Computed values

According to HISS, a W vacancy near the interface of amorphous HfO2 on monolayer WSe2 (3.2 Å into the monolayer WSe2 from interface 2, at a site bonded to 6 Se) (remark: one site in one model; one charge is only metastable; the same calculation in HSE06 missed its lab check) has a CTL (+1/0) referenced to the VBM of single-layer WSe2 of -0.09 eV.